DFT results

* Ti4InAlC2 (space group P-6m2), -1.5% biaxial strain in the (0001) plane: PBEsol density of states within about 0.2 eV of the Fermi level 0.327 states/eV per atom, energy relative to the unstrained cell 7.335 meV/atom, mean in-plane stress, positive in tension -5.577 GPa
* rock-salt AgF: PBE (remark: doubtful) density of states within about 0.2 eV of the Fermi level 0.183 states/eV per atom
* ordered W0.5Mo0.5 (space group Pmm2), under uniaxial strain of +1.2% in the [010] direction: PBEsol density of states within about 0.2 eV of the Fermi level 0.542 states/eV per atom, uniaxial stress, positive in tension 4.010 GPa
* Fe (space group Fm-3m): PBEsol density of states within about 0.2 eV of the Fermi level 1.645 states/eV per atom, mean Fermi velocity 3.737 10⁵ m/s, spin polarisation near the Fermi level -8.36 %
* Cd8CsY (space group C2/m): PBE density of states within about 0.2 eV of the Fermi level 0.479 states/eV per atom
* CsCl-type AuLi: PBE density of states within about 0.2 eV of the Fermi level 0.240 states/eV per atom, elastic constant C11 57.63 GPa, elastic constant C12 58.91 GPa, elastic constant C44 39.42 GPa, shear modulus (Hill average) 11.77 GPa, Young's modulus (Hill average) 33.08 GPa
* tetragonal As2BaFe2: PBE density of states within about 0.2 eV of the Fermi level 0.624 states/eV per atom
* HfIr4Sc (space group F-43m): WC density of states within about 0.2 eV of the Fermi level 0.694 states/eV per atom